| Formula | Space group | System | Method | Remark | Result |
|---|---|---|---|---|---|
| vacancy-compensated Ga-doped ZrO2 (monoclinic, P21/c) with 6.25% Ga on cation sites and 1.56% vacancies on O sites | - | in-plane lattice fixed to the polar phase's (001) plane at -1% biaxial strain, most stable orientation of this phase, one Zr30Ga2O63 special quasirandom structure | r²SCAN+rVV10 | - | average volume per cation 34.31 Å³; mean biaxial stress (tension positive) -4.1 GPa |
| Mo | Im-3m | Ti-H pair (Ti on Mo's site and interstitial H), 108-site supercell, 2.81 Å apart, sharing 2 host neighbours, H beside 4 Mo | DFT (r2SCAN) | - | change in relaxation volume upon pair formation 0.0 Å³; largest shift in position of any host atom 0.08 Å; QTAIM atomic charge q(Ti) 1.21 e; shortest Ti-Mo interatomic distance 2.74 Å; off-centre shift of titanium relative to its lattice site 0.01 Å; QTAIM atomic charge q(H) -0.54 e |
| wurtzite GaN with Yb on 8.33% of the cation sites | - | stress-free, one quasi-random Ga44Yb4N48 cell | hybrid DFT (HSE06) | the same calculation in r2SCAN+rVV10 missed its lab check | optical dielectric constant normal to the c-axis 5.21; εzz^∞ (z ∥ c) 5.34 |
| MoP | P-6m2 | Ru on Mo's site, rich limits set by the pure elements or spontaneous vacancies, ignoring other compounds | RPBE on r²SCAN geometries | not checked against measurements | Ru impurity formation energy in the Mo-rich limit, referenced to bulk Ru 0.84 eV; Ru impurity formation energy in the P-rich limit, referenced to bulk Ru -0.41 eV |